At the r²SCAN+rVV10 level, La4CSeS2 [P2/m, no. 10] shows a CIE 1976 lightness of 48, an a* (CIELAB colour) of 8, a CIELAB b* of -3 and a C* of 8.